DFT results

When aqueous [TeF5]⁻ (distorted square pyramidal, singlet) is calculated with B3LYP-D4/C-PCM with no outer waters, the shortest tellurium–fluorine bond length is 1.943 Å and the longest Te–F bond length is 2.034 Å.